Calculated properties

HSE06 predicts that AlMo3Nb3V in R3 (remark: doubtful: it includes the strain energy of another functional's geometry) has a ΔE_f of -0.2 eV/atom.
PBEsol gives BHf4P3 in Pm-3m a mean atomic volume of 17 Å³ per atom.
MACE-MPA-0+D3(BJ) (machine-learned potential) predicts that Cd2GaLiS4 in I-42m has a ΔE_f of -0.9 eV/atom.
PET-OMat-S (machine-learned potential) gives PSeTi in Immm a mean atomic volume of 17 Å³ per atom.
LDA predicts that Mn6STe5 in R3 (ε = +1.6% along [11-20], all other strain components zero) has a magnetic moment per atom of 0.0 Bohr magnetons per atom.
rMS-RPBEl gives MoNiRu2 in P4/mmm an average DOS within approximately ±0.2 eV of the Fermi level of 0.594 states/eV per atom and a ⟨v_F⟩ of 4.903 10⁵ m/s.
r²SCAN gives PbZrO3 in R-3c a calculated energy gap of 3.2 eV.
SevenNet-0 (machine-learned potential) gives Lu3O6Sc in R-3 a mean atomic volume of 13 Å³ per atom.
HSEsol+SOC predicts that Ge3Hf3NiPt2 in P3m1 has a calculated energy gap of 1.0 eV.
r2SCAN+SOC gives Ca2F2Te in P-3m1 (remark: doubtful) a directionally averaged hole effective mass (harmonic mean) of 0.585 m_e.
BEEF-vdW predicts that TaW2 in P63/mmc has a mean atomic volume of 18 Å³ per atom.
LDA gives BiGa3PSb in P3m1 an average DOS within approximately ±0.2 eV of the Fermi level of 0.090 states/eV per atom.
r²SCAN gives Ta4NbV3Fe4 in P2/m an average DOS within approximately ±0.4 eV of the Fermi level of 1.058 states/eV per atom, a Voigt–Reuss–Hill shear modulus of 80.60 GPa, an E_VRH of 217.1 GPa, a polycrystalline Poisson's ratio ν (Hill average) of 0.347, a longitudinal sound velocity v_l (polycrystalline) of 5.421 km/s and a polycrystalline transverse sound velocity of 2.623 km/s.
rVV10 gives C10H10Cl4N2Pt in C2/m an average electron effective mass of 2.69 m_e.
PET-MAD-S 1.6 (machine-learned potential) predicts that B4 MgSe (uniaxial strain ε = -1.5% along [11-20]) has a mean atomic volume of 26 Å³ per atom.
r²SCAN gives Pd3Pt5 in R-3m a mean atomic volume of 15 Å³ per atom.